First-principles data

According to RPBE, InP (+3% (001) biaxial strain) has a lowest optical phonon at the zone centre (negative if imaginary) of 260.7 cm⁻¹.

At the SevenNet-l3i5 (machine-learned potential) level, Ba2CrReO6 in Fm-3m shows a lowest optical phonon at the zone centre (negative if imaginary) of 114.0 cm⁻¹.

At the r²SCAN level, CdTe (+1% (111) biaxial strain) shows a lowest optical phonon at the zone centre (negative if imaginary) of 133.6 cm⁻¹.

At the r²SCAN level, AlIn in P4/mmm (+4.5% uniaxial strain along [001]) shows a lowest optical phonon at the zone centre (negative if imaginary) of 78.82 cm⁻¹.